Calculated properties

HSE06 predicts that TlErSe2 (R-3m) has a HSE06 max(⟨m_e*⟩, ⟨m_h*⟩) of 0.79 m_e.